DFT results

formula & symmetry & theory & calculated energy gap including spin-orbit interaction [eV] \\
\hline
NaLi4Mg4Zn5BeAl5Te20 & P1 & HSE06 & 2.55 \\
monoclinic Na$_{15}$SrO(CN$_{2}$)$_{7}$(OH) & Cm & HSE06 & 4.53 \\